First-principles data

Compound, Space group, Case, Functional, Remark, Result
gaseous BMe3(PH3), -, name: trimethyl(phosphine)boron, B2GP-PLYP-D3(BJ)//ωB97X-D3(BJ), not checked against measurements, adiabatic ionization energy 8.63 eV
alpha-quartz SiO2, P3221, "interstitial Si, in its lowest form at each charge", DD-r2SCAN, a doubtful state; depends on the cell's size; not checked against measurements, "relaxation volume (charge +1, Fermi level at the valence band top) 40.1 Å³; relaxation volume (charge +1, Fermi level at the conduction band bottom) 60.8 Å³"